First-principles data

rhombohedral silver tantalate (space group R-3c, no. 167), neutral point defect V_Ta, simulation box of 40 atoms / GGA-PBEsol / net spin moment of the cell 0.999 μB / largest spin moment on one atom 0.312 μB